Computed values

When the reaction Al-O + HF → Al-F + H-O of one molecule with one Al-O bond in MgAl₂O₄ in non-crystalline form (at one 1.77 Å bond picked as typical, with the attacked Al bonded to 4 O, and the leaving O to 1 Al and 3 Mg at angles of 104°, 115° and 128° to the bond) is calculated with r²SCAN+rVV10 (remark: this method missed its lab check on reaction energies; a learned potential made the glass; other bonds change too; the search is unsure in glasses with a metal; the molecule falls apart with no barrier; the attacked bond doesn't fully break), the reaction energy ΔE referenced to the isolated molecule and the bare glass, negative if favorable is -0.50 eV. We ran HSE06-D3(BJ)//r²SCAN+rVV10 on the etch step *Al + *OH + HF(g) + HF(g) → *Al-F + HF(g) + H2O(g) (HF turning OH into H2O, with a second HF as the proton's relay) on hydroxylated α-Al₂O₃(11̄02) with 4.1 terminal and 4.1 bridging OH per nm² (1.22 nm² cell) (remark: not checked against measurements) and found that its relative energy of the separated products (separated reactants = 0) is -0.52 eV, its reaction energy from separated reactants to adsorbed products is -3.25 eV and its ΔE_des for removal of both gas-phase products is 2.73 eV. When the reaction Ti(NMe2)4 → Ti(NMe2)3* + NMe2* (dissociative adsorption) on bare p(2×2) reconstruction of Ge(100), dimers buckled (1.28 nm² cell) is calculated with rev-vdW-DF2//r²SCAN+rVV10 (remark: not checked against measurements), the ΔE_rxn from the separated reactants to the product is -1.44 eV and the reaction energy at the most stable site found, from separated reactants to product is -1.78 eV. We ran RPBE//rev-vdW-DF2 on the reaction C6H6* → cyclo[CCHCHCHCHCH]* + H* on Si-terminated Mo5Si3(110) (remark: not checked against measurements) and found that its ΔE_rxn (species adsorbed separately) is -0.61 eV. We ran optB88-vdW//rev-vdW-DF2 on AlH(CH₃)₂* → AlH(CH₃)* + CH₃* on the Al/Cu-terminated θ-CuAl₂(101) surface (remark: this method puts whole depositions too far uphill) and found that its ΔE_rxn (species adsorbed separately) is 0.00 eV. We ran rev-vdW-DF2 on the surface reaction CH₃CH(ads) + O(ads) → CH₂CH(ads) + OH(ads) on Ir(100) (remark: not checked against measurements) and found that its ΔE_rxn (species adsorbed separately) is -0.53 eV. We ran RPBE//rev-vdW-DF2 on the reaction Co(tmeda)Cl* → CoCl* + tmeda* on Co/Si-terminated CoSi2(110) (tmeda: tetramethylethylenediamine) (remark: this method puts whole depositions too far uphill) and found that its ΔE_rxn (species adsorbed separately) is -0.58 eV. When adsorbed SiH₃CH₃ splitting into adsorbed CH₃ and adsorbed SiH₃ on the Si-terminated (111) facet of NiSi₂, precovered with 1.7 PF₃ nm⁻² (1.15 nm² cell) is calculated with optB88-vdW//rev-vdW-DF2 (remark: not checked against measurements; an adsorbed state may be short-lived), the ΔE_rxn (species adsorbed separately) is -0.93 eV. When the ligand transfer F* + Hacac → acac* + HF, which hands acac to a top Al atom (originally bonded to 5 F) on α-AlF3(11-20) (1.39 nm² cell) is calculated with rev-vdW-DF2//r²SCAN+rVV10 (remark: not checked against measurements; the product has a lower form), the ΔEr from isolated reactants to desorbed products is -0.70 eV and the energy to desorb the gaseous product is 1.45 eV. When H₂* → 2 H* on Si-terminated tetragonal WSi₂(112) with 9.6 Cl atoms per nm² preadsorbed (1.24 nm² cell) is calculated with optB88-vdW//rev-vdW-DF2 (remark: not checked against measurements; a stray imaginary mode, so a lower structure may lie near; the surface itself rearranges; the layer rearranges into a lower form than its reference; the search may have missed a lower arrangement of the layer; may include a further rebuilding of the surface), the ΔE_rxn (species adsorbed separately) is -0.11 eV. When CH₃OH* → CH₂OH* + H* on Rh(111) precovered with 11.9 F/nm² (1.01 nm² cell) is calculated with r²SCAN+rVV10//rev-vdW-DF2 (remark: not checked against measurements; includes a transfer of charge that depends on the cell, and is probably overstated; the slab's lower magnetic state isn't used), the ΔE_rxn (species adsorbed separately) is 0.45 eV. We ran ωB97M-V//r²SCAN+rVV10 on the reaction H(g) + Cl* → HCl(g) (abstraction by a radical) at a surface C atom on otherwise H-covered diamond(110) (a neighbouring C bears H, 1.07 nm² cell) (remark: not checked against measurements) and found that its reaction energy after desorption of the gaseous product, relative to the separated reactants is -1.31 eV, its reaction energy from separated reactants to adsorbed products, before desorption is -1.53 eV and its desorption energy of the volatile product is 0.22 eV. We ran rev-vdW-DF2 on BHN(C(CH₃)(NCH₃))(CH₃)* → Me-amd* + BH* on the Ru(101̄1) surface (Me-amd: N,N'-dimethylacetamidinate) (remark: not checked against measurements) and found that its ΔE_rxn (species adsorbed separately) is -0.08 eV. We ran rev-vdW-DF2 on the formation of Al(N(CH₃)₂)2* and N(CH₃)₂* from Al(N(CH₃)₂)3* on the RuAl(110) slab with both Al and Ru in the terminating layer (remark: this method puts whole depositions too far uphill) and found that its ΔE_rxn (species adsorbed separately) is 0.28 eV. When the elementary step NH₂NH* + * → NHNH* + H* on Pt(111) is calculated with r²SCAN+rVV10//rev-vdW-DF2 (remark: not checked against measurements), the ΔE_rxn (species adsorbed separately) is 0.35 eV. We ran rev-vdW-DF2//r²SCAN+rVV10 on the etch step (*N)2SiF2 + HF(g) + NH3(g) → (*N)SiF3 + *NH + NH3(g) (HF breaking the Si-N back bond, with NH3 as the proton's relay; once the site has reacted with 1 HF) on amorphous Si₃N₄ with NH₂ and NH surface densities of 4.3 and 4.3 nm⁻² (at the Si that starts bonded to F at 1.59, F at 1.60, N at 1.71 and N at 1.73 Å, whose 1.71 Å bond breaks, 1.16 nm² cell) (remark: not checked against measurements; its edge-sharing tetrahedra may be unusually reactive; one patch of a glass that a learned potential made; one site of one small amorphous model; the surface is metastable, as it has a lower form) and found that its relative energy of the separated products (separated reactants = 0) is -0.77 eV and its reaction energy from separated reactants to adsorbed products is -1.05 eV.